{"compound": "La2AsTe", "space_group": "R-3m, no. 166", "system": "-1% isotropic strain within the (11-20) plane", "method": "PBEsol", "density of electronic states g(E) within roughly 0.2 eV on either side of the Fermi level [states/eV per atom]": 0.436, "⟨vF⟩ [10⁵ m/s]": 5.507, "strain energy per atom [meV per atom]": 2.323, "mean in-plane stress (negative in compression) [GPa]": -1.252}
{"compound": "RhAl3", "space_group": "Cmcm, no. 63", "method": "r2SCAN", "crystallographic density Dx [g/cm3]": 5.286, "avg. NN distance rNN [Å]": 2.611, "a-axis lattice constant [Å]": 7.591, "lattice parameter b [Å]": 8.029, "unit-cell edge length c [Å]": 3.790, "average distance from the Rh site to its 12 nearest neighbors [Å]": 2.735}
{"compound": "C38-type manganese aluminum germanide", "system": "-2% isotropic strain within the (110) plane", "observed": "unstrained MnAlGe (Cu2Sb type, P4/nmm): saturation moment per atom = 0.567 μB", "method": "PBEsol+SOC", "net magnetization [Bohr magnetons per atom]": 0.66}
{"compound": "LiO2Cl", "space_group": "Cmcm, no. 63", "system": "under 1 GPa", "method": "DD-r2SCANH", "theoretical Eg (direct) [eV]": 7.571}